Computed values

1. Hf3ZrO8 (Pmm2), neutral Zr-on-Hf antisite (site 1 of 2), 48-atom cell, from the pure elements: MACE-MPA-0 (machine-learned potential) formation enthalpy 0.59 eV